calcium hydride chloride (CaHCl) [No. 194], (11-20) slab, thickness t = 7.7 Å by PBE → surface energy 0.47 J/m²
SnNbS4 [No. 156], Cr_Nb, on 1 of 4 sublattice sites by rev-vdW-DF2 → lattice constant a 3.532 Å, lattice constant c 11.76 Å, mean distance from the doped site to its 6 nearest neighbours 2.445 Å, change in volume per atom -0.161 %
ordered Hf0.5Zr0.5O2 [No. 88] by revPBE → highest zone-centre vibration of the computed cell 682.8 cm⁻¹, energy of mixing from ZrO2 and HfO2 in the P42/nmc structure -0.148 meV/atom
ThCr2Si2-type BaRh2As2 (101), thickness t = 3.8 Å by r2SCAN → mean distance to the nearest neighbour 2.557 Å, distance between the film's outermost nuclei 2.573 Å, shortest distance between two atoms 2.361 Å
ordered W0.5Mo0.5Se2 [No. 12], free-standing 2D crystal, 2L by HSE06@PBE → ionization potential 5.17 eV
tungsten trioxide (WO3) [No. 14], N_O (site 2 of 3), 8.33% N doping by PBEsol → mean distance from the doped site to its 2 nearest neighbours 1.933 Å
chalcopyrite MgSnAs2 [I-42d], (110) surface, 6.5 Å film by HSE06@PBE → theoretical band gap 1.07 eV
WIrO4 (100) [No. 65], thickness t = 13.1 Å by PBEsol → surface energy 1.80 J/m²
ordered CdS0.25Se0.25Te0.5 [No. 160], As_Te (site 2 of 2), on 1 of 8 sublattice sites by PBE → lattice constant a 4.443 Å, lattice constant c 44.08 Å, mean distance from the doped site to its 4 nearest neighbours 2.611 Å, change in volume per atom -1.715 %
In5AsSb4 [I-4m2], (100) surface, 9.3 Å film by r2SCAN → ionization potential 4.83 eV
RuIr3O8 [No. 65], neutral Ru_Ir (site 1 of 2), relative to the pure elements, supercell of 24 atoms by PBE → formation energy -0.81 eV
ordered CsGaBr1.5Cl1.5 (110) [No. 42], thickness t = 11.3 Å by HSE06 → theoretical band gap 1.64 eV
ordered TiSi0.5Ge0.5 (11-20) [No. 187], thickness t = 7.0 Å by PBEsol → density of states within about 0.2 eV of the Fermi level 1.074 states/eV per atom
CoNiTi2O6 [No. 146] by r2SCAN (remark: not the ground state) → mean electron effective mass 3.04 electron masses
SnHfO4 (100) [No. 65], thickness t = 6.8 Å by r2SCAN → surface energy 1.04 J/m²
PtAuGe8 [No. 21] by PBEsol → density 8.942 g/cm³, mean distance to the nearest neighbour 2.598 Å, lattice constant a 5.917 Å, lattice constant b 10.45 Å, lattice constant c 5.843 Å, mean distance from Ge to its 4 nearest neighbours 2.627 Å
spinel manganese ferrite [No. 227] by LDA (VWN) (remark: not the ground state) → net magnetic moment 1.51 μB per atom [lab value: saturation moment per atom 0.641 μB (spinel, polycrystal, 4.2 K, quenched from 1150 C)]
Mn2CoIrSi2 [No. 26] by PET-OMat-S (machine-learned potential) → volume 13.0 Å³ per atom
brucite-type H2NiO2, free-standing 2D crystal, 2L by LDA → largest spin moment on one atom 1.554 μB
K2PbSiTe4 [C2/m] by PET-MAD-S 1.6 (machine-learned potential) (remark: without LO-TO splitting) → highest zone-center phonon frequency 236 cm⁻¹
cobalt (Co) [No. 225], (111) slab, thickness t = 12.2 Å by PBE → theoretical band gap 0.00 eV [lab value: bulk Co (A1, Fm-3m): band gap 0 eV (metallic, no gap)]
ordered In0.5Ga0.5S0.25Se0.75 [No. 156], ε_biaxial = +1%, strain plane (0001) in the ordered-cell basis by LDA → theoretical gap between filled and empty levels 0.164 eV
Mn5O8 [No. 12], neutral O_i, Mn-rich environment, 26 atoms per supercell by r2SCAN (remark: doubtful: it includes the strain energy of another functional's geometry) → formation energy 5.40 eV
RuNiCu2Al4 [Cmmm] by PET-OMat-S (machine-learned potential) → bulk modulus 150 GPa
TaNbAsP [Imm2], neutral As-on-Ta antisite, 36-atom cell by PBEsol → density of states within about 0.4 eV of the Fermi level 0.327 states/eV per atom
ordered Ba0.5Sr1.5In2O5 [No. 1] by SevenNet-0 (machine-learned potential) → bulk modulus 98 GPa
copper chromium disulfide (CuCrS2) [No. 160], neutral H_i, cell size N_atoms = 28 by PBEsol → net spin moment of the cell 20 μB, largest spin moment on one atom 2.796 μB
Ti4CN3 [No. 47] by PBEsol+U → density of states within about 0.4 eV of the Fermi level 0.352 states/eV per atom
PdSn (001) [No. 62], thickness t = 6.3 Å by r2SCAN+SOC → work function 4.35 eV
antimony trisulfide (Sb2S3) [No. 166], I_S (3-fold site), on 1 of 21 sublattice sites by rev-vdW-DF2 → substitution energy 0.33 eV
nickel (Ni), (001) slab, thickness t = 14.1 Å by PBE → net magnetic moment 0.64 μB per atom
BiSbTe3 [No. 12], free-standing 2D crystal, 2L by PBE+D3(BJ) → ionization potential 4.80 eV